| formula | symmetry | system | functional | remark | result |
|---|---|---|---|---|---|
| antiperovskite Ca3SnO | Pm-3m | -1.5% uniaxial strain along [111] | GAM | doubtful | lowest optical phonon at the zone centre (negative if imaginary) 124.8 cm⁻¹ |
| Ba<sub>2</sub>ZrMnO<sub>6</sub> | Fm-3m | - | HSE06 hybrid DFT | not the ground state | calculated band gap 3.06 eV |
| Zr<sub>4</sub>PdAu | P4/mmm | - | optB88-vdW | - | formation energy -0.49 eV/atom |
| Li<sub>7</sub>TaO<sub>6</sub> | R3 | ε<sub>biax</sub> = -1.5% in the (11-20) plane | DFT (PBEsol) | - | lowest optical phonon at the zone centre (negative if imaginary) 176.6 cm⁻¹; mean electronic relative permittivity 3.486; long-wavelength refractive index (mean over directions) 1.867 |